| Crystal | Symmetry | System | Functional | Change of the net moment by a vacancy [μB] |
|---|---|---|---|---|
| CsSnSbTe<sub>3</sub> | P2<sub>1</sub>/m | Va<sub>Te</sub><sup>×</sup> | r²SCAN+rVV10 | 0.00 |
| scheelite scandium orthovanadate | - | Va<sub>O</sub><sup>×</sup> | r²SCAN+rVV10 | 2 |
| Hf4CoN2 | Cmcm | neutral N vacancy | r²SCAN | 0.29 |
| Ba<sub>2</sub>Ge<sub>2</sub>Se<sub>5</sub> | Pnma | Va<sub>Ba</sub><sup>×</sup> | r²SCAN | 0.00 |
| Ag<sub>2</sub>Ga<sub>2</sub>SeS<sub>3</sub> | C2 | Va<sub>Ag</sub><sup>×</sup> | r²SCAN | 0.00 |
| Sr2MgGe2O7 | P-421m | neutral O vacancy | HSE06 | 0.00 |
| Rb<sub>2</sub>Cu<sub>2</sub>ZrTe<sub>4</sub> | C222 | Va<sub>Cu</sub><sup>×</sup> | r²SCAN+rVV10 | 0.00 |
| La<sub>2</sub>Pd<sub>5</sub>Zn<sub>5</sub> | Pmmm | Va<sub>Zn</sub><sup>×</sup> | r²SCAN | 0.00 |
| NaSbTe<sub>2</sub> | R-3m | Va<sub>Te</sub><sup>×</sup> | r²SCAN+rVV10 | 0.00 |
| Nb<sub>6</sub>FeRh | Pm-3 | Va<sub>Rh</sub><sup>×</sup> | r²SCAN | 0.00 |
| AgZn2InTe4 | I-42m | neutral Ag vacancy | r²SCAN+rVV10 | 0.00 |
| CuHg2AlS4 | I-4 | neutral Hg vacancy | r²SCAN | 1 |
| half-Heusler TiRhSb | - | Va<sub>Ti</sub><sup>×</sup> | r²SCAN | 2 |
| magnesium zirconium trioxide (MgZrO<sub>3</sub>) | R-3 | Va<sub>Mg</sub><sup>×</sup> | r²SCAN | 0.00 |
| YInS3 | P21/m | neutral In vacancy | r²SCAN | 1 |
| BiMn<sub>2</sub>O<sub>6</sub> | P-31m | Va<sub>O</sub><sup>×</sup> | r²SCAN | 0.87 |
| K2Pb2O3 | I213 | neutral Pb vacancy | r²SCAN | 0.00 |
| Bi<sub>3</sub>ScSe<sub>6</sub> | P2<sub>1</sub>/m | Va<sub>Bi</sub><sup>×</sup> | r²SCAN+rVV10 | 0.00 |
| CuHg2AlTe4 | Pmn21 | neutral Hg vacancy | r²SCAN+rVV10 | 0.00 |
| RhSbTe | P2<sub>1</sub>3 | Va<sub>Te</sub><sup>×</sup> | r²SCAN+rVV10 | 0.00 |
| Ti8In4CN3 | P-3m1 | neutral N vacancy | r²SCAN | 0.00 |
| Mg2CdZnS4 | I-42m | neutral Zn vacancy | r²SCAN+rVV10 | 0.00 |
| Y4Pt3Si | Pm | neutral Y vacancy | r²SCAN | 0.00 |
| Cd4Te3Se | Pmm2 | neutral Te vacancy | r²SCAN+rVV10 | 0.00 |
| Ba8Mn8O21 | Pm | neutral Mn vacancy | r²SCAN+U | 5 |
| Li<sub>2</sub>IrIn | F-43m | Va<sub>In</sub><sup>×</sup> | PBEsol | 0.00 |
| Sr<sub>4</sub>Nb<sub>5</sub>O<sub>15</sub> | C2/m | Va<sub>O</sub><sup>×</sup> | r²SCAN | 0.00 |
| CdBe2Se3 | Fdd2 | neutral Se vacancy | HSE06 | 0.00 |
| ZrPdSi | Pnma | neutral Pd vacancy | r²SCAN | 0.00 |
| Zr<sub>9</sub>O<sub>2</sub>N<sub>4</sub> | P-3c1 | Va<sub>N</sub><sup>×</sup> | r²SCAN | 0.00 |
| GdTa<sub>3</sub>O<sub>9</sub> | P2<sub>1</sub>/m | Va<sub>O</sub><sup>×</sup> | r²SCAN | 1.01 |
| InSiS3 | P-31m | neutral S vacancy | HSE06+D3 | 0.00 |